compound, theory, result
Au(111)/BaSb₂O₆(101̄1) interface, r2SCAN+rVV10, minimum atom–atom distance between film and substrate 2.24 Å; dipole potential step across the interface 0.0988 eV
Cd(101̄0)/PdSe₂(001) interface, r2SCAN+rVV10, minimum atom–atom distance between film and substrate 2.84 Å; dipole potential step across the interface -0.498 eV
Nd(0001)/RbTmS₂(101̄4) interface, r2SCAN+rVV10, minimum atom–atom distance between film and substrate 2.81 Å; dipole potential step across the interface 1.16 eV
hexagonal La(0001)/SrO(100) interface, r2SCAN+rVV10, minimum atom–atom distance between film and substrate 2.57 Å; dipole potential step across the interface 2.98 eV
FeRh(100)/CaO(100) interface, r2SCAN+rVV10, minimum atom–atom distance between film and substrate 2.26 Å; dipole potential step across the interface 1.94 eV
rock-salt NbN(100)/Rb₂Te(111) interface, r2SCAN+rVV10, minimum atom–atom distance between film and substrate 3.13 Å; dipole potential step across the interface 1.61 eV
Ni₂In₃(0001)/BaSi₂O₅(100) interface, r2SCAN+rVV10, minimum atom–atom distance between film and substrate 2.29 Å; dipole potential step across the interface 2.43 eV
HfIr₃(110)/cubic La₂O₃(110) interface, r2SCAN+rVV10, minimum atom–atom distance between film and substrate 2.04 Å; dipole potential step across the interface 2.70 eV
P63/mmc Hf(0001) on P63/mmc LaSeF(0001), r2SCAN+rVV10, minimum atom–atom distance between film and substrate 2.57 Å; dipole potential step across the interface -0.00953 eV
WB(001)/InSb(110) interface, r2SCAN+rVV10, minimum atom–atom distance between film and substrate 2.52 Å; dipole potential step across the interface 0.0470 eV
Re(101̄0)/SrNb₂O₆(101) interface, r2SCAN+rVV10, minimum atom–atom distance between film and substrate 1.96 Å; dipole potential step across the interface 0.588 eV
NdPt₂(110)/KHgF₃(110) interface, r2SCAN+rVV10, minimum atom–atom distance between film and substrate 2.15 Å
Ga(001)/GaAs(110) interface, r2SCAN+rVV10, minimum atom–atom distance between film and substrate 2.45 Å; dipole potential step across the interface -0.445 eV
Ag(100)/La₂O₂Se(011̄1) interface, r2SCAN+rVV10, minimum atom–atom distance between film and substrate 2.48 Å; dipole potential step across the interface 1.17 eV
Ta₃S₂(010)/ZrCoBi(110) interface, r2SCAN+rVV10, minimum atom–atom distance between film and substrate 2.15 Å; dipole potential step across the interface 1.37 eV
Au(111)/GaS(0001) interface, r2SCAN+rVV10, minimum atom–atom distance between film and substrate 2.81 Å; dipole potential step across the interface 0.822 eV
ZrPtGe(001)/Ag₂ZnSiS₄(010) interface, r2SCAN+rVV10, minimum atom–atom distance between film and substrate 2.62 Å; dipole potential step across the interface -0.564 eV
hexagonal Co(101̄0)/SrSi₆N₈(010) interface, r2SCAN+rVV10, minimum atom–atom distance between film and substrate 2.00 Å; dipole potential step across the interface -0.0162 eV
Fm-3m Co(111) on P63mc GaN(0001)A, r2SCAN+rVV10, minimum atom–atom distance between film and substrate 1.79 Å; dipole potential step across the interface -0.495 eV
Mo₃B₂(201)/NiO(100) interface, r2SCAN+rVV10, minimum atom–atom distance between film and substrate 2.12 Å; dipole potential step across the interface 1.01 eV
TiN(100)/SnO₂(110) interface, r2SCAN+rVV10, minimum atom–atom distance between film and substrate 1.95 Å; dipole potential step across the interface -2.77 eV
Fm-3m Rh(100) on I41/amd TiO2(112), r2SCAN+rVV10, minimum atom–atom distance between film and substrate 2.02 Å; dipole potential step across the interface -0.421 eV
Al(100)/SrGa₄O₇(110) interface, r2SCAN+rVV10, minimum atom–atom distance between film and substrate 1.76 Å; dipole potential step across the interface 0.941 eV
Fm-3m Au(111) on P2/c ScTaO4(010), r2SCAN+rVV10, minimum atom–atom distance between film and substrate 2.50 Å; dipole potential step across the interface 0.589 eV